Calculated properties

Au$_{2}$CaBa [P4/mmm, #123], substitutional Zr impurity at the Ca site (Zr$_\text{Ca}$), 1 of 8 replaced by MS-PBEl (remark: doubtful: it includes the strain energy of another functional's geometry) → substitutional energy 0.60 eV
Ga$_{6}$HfSc [P4/mmm, #123], neutral Sc on the Ga site (Sc$_\text{Ga}$) (next to 8 Ga and 4 Hf), 32-site supercell by rev-vdW-DF2 → average DOS within approximately ±0.4 eV of the Fermi level 0.382 states/eV per atom
ZnAuRbS$_{2}$ [C2/m, #12], substitutional Br impurity at the S site (Br$_\text{S}$), 1 of 12 replaced by DFT-r2SCAN → length of lattice vector a 6.049 Å, unit cell dimension b 13.21 Å, lattice parameter c 6.536 Å, change in average atomic volume 3.369 %
NbMoCo6 [Pmm2], W substituting for Mo, 1 in 4 by DFT-PBEsol → average DOS within approximately ±0.4 eV of the Fermi level 1.119 states/eV per atom, spin polarization near the Fermi level -10.43 %, net μ$_{spin}$ per cell 9.893 μ_B, maximum local spin moment 0.649 μ_B
BiAgPd$_{6}$ [P4/mmm, #123], neutral N interstitial defect (N$_\text{i}$), 32-site supercell by OFR2 (remark: doubtful: the average over energy may be far from the value at the Fermi level itself, and can even change the other way) → average DOS within approximately ±0.4 eV of the Fermi level 0.677 states/eV per atom
γ-manganese tetraphosphide, substitutional Sn impurity at the P site (Sn$_\text{P}$) (site 8 of 8), 1 of 32 replaced by DFT-r2SCAN (remark: doubtful) → substitutional energy 2.45 eV
KBaSb [P63/mmc], Rb substituting for Ba, 1 in 12 by DFT-PBEsol → computed widest band gap in the vicinity of the Fermi level 0.341 eV, computed occupied-unoccupied gap 0.000 eV
CdCa$_{2}$I$_{6}$ [C2/m, #12], 2D sheet, 3 layers thick by HSE06+D3 → cleavage energy E$_{cl}$ 0.12 J m⁻²
Ta$_{2}$Ti$_{2}$Ge$_{3}$Si$_{5}$ [C2, #5], neutral Si-site vacancy (V$_\text{Si}$) (next to 1 Ge, 4 Si, 3 Ta and 2 Ti), 24-atom supercell, referenced to the pure elements by DFT-PBEsol → E$_{form}$ 2.35 eV
CaPdBN [P4/nmm], (100) surface, 13.1 Å film by DFT-PBEsol → surface formation energy 1.40 J m⁻²
VMo$_{2}$S$_{3}$Se$_{3}$ [Cm, #8], 2D sheet, 2 layers thick by SCAN+rVV10 → average DOS within approximately ±0.2 eV of the Fermi level 0.395 states/eV per atom
Ag$_{2}$Au$_{6}$Ge [Cmmm, #65], neutral Au on the Ag site (Au$_\text{Ag}$), 27-site supercell by DFT-r2SCAN → average outward breathing displacement of the defect's nearest neighbours 0.005 Å
Fe4Co3 [R-3m], (0001) surface, 11.3 Å film by HSEsol (remark: doubtful: it includes the strain energy of another functional's geometry) → surface formation energy 2.65 J m⁻²
Ga$_{2}$Ca$_{3}$O$_{6}$ [I4/mmm, #139] by SevenNet-0 (machine-learned potential) → elastic stiffness constant C$_{44}$ 51.01 GPa, Voigt-Reuss-Hill Poisson ratio ν$_{VRH}$ 0.371
(100)-oriented TaSr$_{2}$RbO$_{5}$ surface [Immm, #71], 8.0 Å slab by DFT-PBEsol → surface formation energy 0.80 J m⁻²
(11-20)-oriented SnSc$_{4}$C$_{2}$Se surface [P-6m2, #187], 8.5 Å slab by DFT-PBEsol → surface formation energy 1.60 J m⁻²